Simulation summary

When Au2RhCa6 (P-62m) is calculated with DFT-r2SCAN, the EFG tensor eigenvalue V_zz for Au is 1.54 ×10²¹ V/m², the η_Q(Au) is 0.00, the modulus of the gold nuclear quadrupole coupling e²Qq/h is 20.4 MHz and the highest NQR transition frequency for Au is 10.2 MHz.

When PtLa3Si3 (Imm2) is calculated with DFT-r2SCAN, the EFG tensor eigenvalue V_zz for Pt is 46.6 ×10²¹ V/m² and the η_Q(Pt) is 0.00.

When In3Au2PtScY2 (Amm2) is calculated with DFT-r2SCAN, the EFG tensor eigenvalue V_zz for Pt is 18.1 ×10²¹ V/m², the η_Q(Pt) is 0.00, the EFG tensor eigenvalue V_zz for Au is 26.5 ×10²¹ V/m², the η_Q(Au) is 0.20, the modulus of the gold nuclear quadrupole coupling e²Qq/h is 350 MHz and the highest NQR transition frequency for Au is 176 MHz.

When C12H20AuF6N4Sb (P-1) is calculated with r2SCAN+rVV10, the EFG tensor eigenvalue V_zz for Au is -60.6 ×10²¹ V/m², the η_Q(Au) is 0.26, the modulus of the gold nuclear quadrupole coupling e²Qq/h is 801 MHz and the highest NQR transition frequency for Au is 405 MHz.

When Ga2CuPtLa (P4/nmm) is calculated with DFT-r2SCAN, the EFG tensor eigenvalue V_zz for Pt is -4.14 ×10²¹ V/m² and the η_Q(Pt) is 0.00.

When PtRh4Ni4 (I4/mmm) is calculated with DFT-r2SCAN, the EFG tensor eigenvalue V_zz for Pt is 6.94 ×10²¹ V/m² and the η_Q(Pt) is 0.00.

We ran r2SCAN+rVV10 on HgK4P2 (R-3m) and found that its EFG tensor eigenvalue V_zz for Hg is -77.0 ×10²¹ V/m², its η_Q(Hg) is 0.00, its modulus of the mercury nuclear quadrupole coupling e²Qq/h is 721 MHz and its highest NQR transition frequency for Hg is 360 MHz.

When PtMnSc2C (P4/mmm) is calculated with DFT-r2SCAN, the EFG tensor eigenvalue V_zz for Pt is 15.8 ×10²¹ V/m², the η_Q(Pt) is 0.15, the EFG tensor eigenvalue V_zz for C is -0.51 ×10²¹ V/m² and the η_Q(C) is 0.14.